- beta-Si3N4 in P63/m, Bi on Si's site, net spin 0 μB at charge +1 and 1 μB at charge 0: HISS (remark: one charge is never the lowest (negative U); such values missed their lab check) E_rel (q = +1, from the q = 0 geometry) 0.97 eV, S (q = +1, from the q = 0 geometry) 14, 1D effective phonon energy ħΩ, charge +1, +1/0 CCD 62 meV, E_rel (q = 0, from the q = +1 geometry) 1.01 eV, S (q = 0, from the q = +1 geometry) 15, 1D effective phonon energy ħΩ, charge 0, +1/0 CCD 59 meV
- InGaZnO4 in P2/m, Li-H pair (Li(Zn)–H(i)), ordered cations, spin moment of 1 μB in the +1 charge state and 0 μB in the 0 charge state: DD-r²SCAN (remark: from an extrapolated curve; such values missed their lab check) E_rel (q = +1, from the q = 0 geometry) 1.02 eV, S (q = +1, from the q = 0 geometry) 29
- diamond cubic Si, C-H pair (C(i)–H(i)), total magnetic moment 1 μB for q = 0 and 0 μB for q = -1: HISS (remark: such values missed their lab check) E_rel (q = 0, from the q = -1 geometry) 0.27 eV, S (q = 0, from the q = -1 geometry) 14, 1D effective phonon energy ħΩ, charge 0, 0/-1 CCD 20 meV, E_rel (q = -1, from the q = 0 geometry) 0.18 eV, S (q = -1, from the q = 0 geometry) 9.3, 1D effective phonon energy ħΩ, charge -1, 0/-1 CCD 19 meV
- monoclinic HfO2 in P21/c, Cr on Hf's site, net spin 3 μB at charge -1 and 4 μB at charge -2: DD-r²SCAN (remark: such values missed their lab check) E_rel (q = -1, from the q = -2 geometry) 2.17 eV, E_rel (q = -2, from the q = -1 geometry) 1.40 eV
- alpha-quartz SiO2 in P3221, P-for-Si substitution, total magnetic moment 0 μB for q = +1 and 1 μB for q = 0: HISS (remark: one charge is never the lowest (negative U); such values missed their lab check) E_rel (q = +1, from the q = 0 geometry) 4.04 eV, S (q = +1, from the q = 0 geometry) 95, 1D effective phonon energy ħΩ, charge +1, +1/0 CCD 40 meV, 1D effective phonon energy ħΩ, charge 0, +1/0 CCD 43 meV, emission bandwidth at 0 K for hole capture by a center of charge 0 0.88 eV
- wurtzite GaN, vacant Ga site, total magnetic moment 2 μB for q = -1 and 1 μB for q = -2: HISS (remark: such values missed their lab check) E_rel (q = -1, from the q = -2 geometry) 0.69 eV, S (q = -1, from the q = -2 geometry) 16, 1D effective phonon energy ħΩ, charge -1, -1/-2 CCD 39 meV, E_rel (q = -2, from the q = -1 geometry) 0.73 eV, S (q = -2, from the q = -1 geometry) 16, 1D effective phonon energy ħΩ, charge -2, -1/-2 CCD 41 meV
- sapphire (Al2O3), P-for-O substitution, total magnetic moment 1 μB for q = +4 and 0 μB for q = +3: r2SCAN (remark: it has rearranged away from the named sites; an unsure charge correction; such values missed their lab check) E_rel (q = +4, from the q = +3 geometry) 1.63 eV, S (q = +4, from the q = +3 geometry) 31, 1D effective phonon energy ħΩ, charge +4, +4/+3 CCD 45 meV, E_rel (q = +3, from the q = +4 geometry) 1.73 eV, S (q = +3, from the q = +4 geometry) 29, 1D effective phonon energy ħΩ, charge +3, +4/+3 CCD 52 meV
- sinoite (Si2N2O), vacant N site, total magnetic moment 0 μB for q = -1 and 1 μB for q = -2: r2SCAN (remark: such values missed their lab check) E_rel (q = -1, from the q = -2 geometry) 0.95 eV, S (q = -1, from the q = -2 geometry) 16, 1D effective phonon energy ħΩ, charge -1, -1/-2 CCD 50 meV, E_rel (q = -2, from the q = -1 geometry) 0.88 eV, S (q = -2, from the q = -1 geometry) 15, 1D effective phonon energy ħΩ, charge -2, -1/-2 CCD 50 meV
- 4H-SiC in P63mc, F-for-C substitution, C(k) site, total magnetization 0 μ_B (q = +1) and 1 μ_B (q = 0): HISS (remark: from an extrapolated curve; such values missed their lab check) E_rel (q = 0, from the q = +1 geometry) 0.56 eV, S (q = 0, from the q = +1 geometry) 13
- diamond-cubic Ge in Fd-3m, vacancy-F pair (Va(Ge)–F(i)), total magnetic moment 1 μB for q = 0 and 2 μB for q = -1: DD-r²SCAN (remark: the spin is unsure; such values missed their lab check) E_rel (q = 0, from the q = -1 geometry) 0.07 eV, S (q = 0, from the q = -1 geometry) 7.1, 1D effective phonon energy ħΩ, charge 0, 0/-1 CCD 9 meV, E_rel (q = -1, from the q = 0 geometry) 0.09 eV, S (q = -1, from the q = 0 geometry) 8.8, 1D effective phonon energy ħΩ, charge -1, 0/-1 CCD 10 meV
- cubic GaAs, Si-vacancy pair (Si(Ga)–Va(As)), total magnetic moment 1 μB for q = +1 and 0 μB for q = 0: DD-r²SCAN (remark: one charge is never the lowest (negative U); such values missed their lab check) E_rel (q = +1, from the q = 0 geometry) 0.25 eV, S (q = +1, from the q = 0 geometry) 15, 1D effective phonon energy ħΩ, charge +1, +1/0 CCD 16 meV, E_rel (q = 0, from the q = +1 geometry) 0.34 eV, S (q = 0, from the q = +1 geometry) 17, 1D effective phonon energy ħΩ, charge 0, +1/0 CCD 20 meV
- baddeleyite (ZrO2), S-for-O substitution, O sublattice position coordinated by 3 Zr atoms, mean separation 2.09 Å, total spin magnetization 0 μB (charge state 0), 1 μB (charge state -1): HSE06 (remark: from an extrapolated curve; such values missed their lab check) E_rel (q = -1, from the q = 0 geometry) 0.63 eV, S (q = -1, from the q = 0 geometry) 14
- bixbyite In2O3, S-for-O substitution, total magnetic moment 0 μB for q = +2 and 1 μB for q = +1: HISS (remark: a lower electronic state was found; one charge is never the lowest (negative U); such values missed their lab check) E_rel (q = +2, from the q = +1 geometry) 2.81 eV, S (q = +2, from the q = +1 geometry) 57, 1D effective phonon energy ħΩ, charge +2, +2/+1 CCD 48 meV, 1D effective phonon energy ħΩ, charge +1, +2/+1 CCD 25 meV
- ordered Hf0.5Zr0.5O2 in Pc, Mg-for-Hf substitution, M_tot = 1 μ_B at q = +1, M_tot = 0 μ_B at q = 0, metastable state at q = 0: HISS (remark: the same atoms are lower as another defect; such values missed their lab check) E_rel (q = +1, from the q = 0 geometry) 1.55 eV, S (q = +1, from the q = 0 geometry) 39, 1D effective phonon energy ħΩ, charge +1, +1/0 CCD 35 meV, E_rel (q = 0, from the q = +1 geometry) 1.67 eV, S (q = 0, from the q = +1 geometry) 39, 1D effective phonon energy ħΩ, charge 0, +1/0 CCD 39 meV
- wurtzite AlN in P63mc, vacant Al site, total magnetic moment 3 μB for q = 0 and 2 μB for q = -1: HISS (remark: such values missed their lab check) E_rel (q = 0, from the q = -1 geometry) 0.81 eV, S (q = 0, from the q = -1 geometry) 12, 1D effective phonon energy ħΩ, charge 0, 0/-1 CCD 59 meV, E_rel (q = -1, from the q = 0 geometry) 0.83 eV, S (q = -1, from the q = 0 geometry) 12, 1D effective phonon energy ħΩ, charge -1, 0/-1 CCD 62 meV
- β-Ga2O3, N-for-O substitution, O site with 3 Ga ligands, mean bond length 1.91 Å, net spin moment 1 μB when the charge is +2 and 0 μB when it is +1, metastable geometry at charge +1: HISS (remark: such values missed their lab check) E_rel (q = +2, from the q = +1 geometry) 2.11 eV, S (q = +2, from the q = +1 geometry) 68, 1D effective phonon energy ħΩ, charge +2, +2/+1 CCD 28 meV, E_rel (q = +1, from the q = +2 geometry) 1.69 eV, S (q = +1, from the q = +2 geometry) 53, 1D effective phonon energy ħΩ, charge +1, +2/+1 CCD 28 meV
- rocksalt MgO, P-for-O substitution, total magnetic moment 0 μB for q = +3 and 1 μB for q = +2: HISS (remark: it has rearranged away from the named sites; a lower electronic state was found; one charge is never the lowest (negative U); such values missed their lab check) E_rel (q = +3, from the q = +2 geometry) 3.39 eV, E_rel (q = +2, from the q = +3 geometry) 3.09 eV
- HfSiO4 in I41/amd, vacant Si site, M_tot = 4 μ_B at q = +2, M_tot = 3 μ_B at q = +1, metastable state at q = +1: DD-r²SCAN (remark: the same atoms are lower as another defect; such values missed their lab check) E_rel (q = +2, from the q = +1 geometry) 1.40 eV, S (q = +2, from the q = +1 geometry) 41, 1D effective phonon energy ħΩ, charge +2, +2/+1 CCD 29 meV, E_rel (q = +1, from the q = +2 geometry) 1.40 eV, S (q = +1, from the q = +2 geometry) 38, 1D effective phonon energy ħΩ, charge +1, +2/+1 CCD 31 meV
- zincblende Si0.5Ge0.5, vanadium interstitial, ordered-alloy cell, spin magnetization 2 μB with defect charge +1 and 1 μB with defect charge 0, defect charge +1 taken in a metastable atomic arrangement: HISS (remark: a lower electronic state was found; the spin is unsure; such values missed their lab check) E_rel (q = +1, from the q = 0 geometry) 0.12 eV, S (q = +1, from the q = 0 geometry) 6.7, 1D effective phonon energy ħΩ, charge +1, +1/0 CCD 18 meV, E_rel (q = 0, from the q = +1 geometry) 0.10 eV, S (q = 0, from the q = +1 geometry) 5.4, 1D effective phonon energy ħΩ, charge 0, +1/0 CCD 19 meV